Calculated properties

Q: What does r2SCAN give for ThCr2Si2-type As₂BaRh₂ (space group I4/mmm)?
A: The relative change in cell parameter a (%) for a relative volume change of 1% is 0.25 and the axial strain εc (%) at a volume strain of 1% is 0.50.

Q: What does r2SCAN give for Ba₂BiLaO₆ (space group C2/m)?
A: The relative change in cell parameter a (%) for a relative volume change of 1% is 0.34, the percent change in lattice parameter b per 1% change in volume is 0.38 and the axial strain εc (%) at a volume strain of 1% is 0.25.

Q: What does r2SCAN+rVV10 give for α-CdCs₂I₄?
A: The relative change in cell parameter a (%) for a relative volume change of 1% is 0.49, the percent change in lattice parameter b per 1% change in volume is 0.34 and the axial strain εc (%) at a volume strain of 1% is 0.30.

Q: What does r2SCAN give for AgTi₂ (space group I4/mmm)?
A: The relative change in cell parameter a (%) for a relative volume change of 1% is 0.35 and the axial strain εc (%) at a volume strain of 1% is 0.30.

Q: What does r2SCAN+rVV10 give for AgF₁₂Sb₂ (space group P1̄)?
A: The relative change in cell parameter a (%) for a relative volume change of 1% is 0.51, the percent change in lattice parameter b per 1% change in volume is 0.35 and the axial strain εc (%) at a volume strain of 1% is 0.28.

Task: estimate the r2SCAN result for AlB2-type B₂Cr (space group P6/mmm).
Answer: relative change in cell parameter a (%) for a relative volume change of 1% 0.25 and axial strain εc (%) at a volume strain of 1% 0.46

Q: What does r2SCAN+U give for CuCo(PO4)2 (space group P21/m)?
A: The relative change in cell parameter a (%) for a relative volume change of 1% is 0.56, the percent change in lattice parameter b per 1% change in volume is 0.13 and the axial strain εc (%) at a volume strain of 1% is 0.35.

Q: What does r2SCAN+rVV10 give for Bi₂Se₂Te (space group R3m)?
A: The relative change in cell parameter a (%) for a relative volume change of 1% is 0.16 and the axial strain εc (%) at a volume strain of 1% is 0.68.

Q: What does r2SCAN give for ZnPtF6 (space group R-3)?
A: The relative change in cell parameter a (%) for a relative volume change of 1% is 0.51 and the axial strain εc (%) at a volume strain of 1% is -0.02.

Q: What does r2SCAN give for O₄SnZr (space group Cmmm)?
A: The relative change in cell parameter a (%) for a relative volume change of 1% is 0.40, the percent change in lattice parameter b per 1% change in volume is 0.40 and the axial strain εc (%) at a volume strain of 1% is 0.19.

Task: estimate the r2SCAN result for B₁₂H₁₂IK₃ (space group R3̄m).
Answer: relative change in cell parameter a (%) for a relative volume change of 1% 0.31 and axial strain εc (%) at a volume strain of 1% 0.39

Task: estimate the r2SCAN result for AlB₆Cr₄ MAB phase.
Answer: relative change in cell parameter a (%) for a relative volume change of 1% 0.28, percent change in lattice parameter b per 1% change in volume 0.31 and axial strain εc (%) at a volume strain of 1% 0.41

Q: What does r2SCAN give for F₂La₂OSe (space group R3̄m)?
A: The relative change in cell parameter a (%) for a relative volume change of 1% is 0.31 and the axial strain εc (%) at a volume strain of 1% is 0.39.

Q: What does r2SCAN give for Ba₃Cu₃O₁₂Sc₄ (space group I4/mcm)?
A: The relative change in cell parameter a (%) for a relative volume change of 1% is 0.33 and the axial strain εc (%) at a volume strain of 1% is 0.34.

Task: estimate the r2SCAN result for AgS2O7 (space group P-1).
Answer: relative change in cell parameter a (%) for a relative volume change of 1% 0.07, percent change in lattice parameter b per 1% change in volume 0.54 and axial strain εc (%) at a volume strain of 1% 0.30

Q: What does r2SCAN+rVV10 give for stannite-type Cu₂SiTe₄Zn?
A: The relative change in cell parameter a (%) for a relative volume change of 1% is 0.34 and the axial strain εc (%) at a volume strain of 1% is 0.32.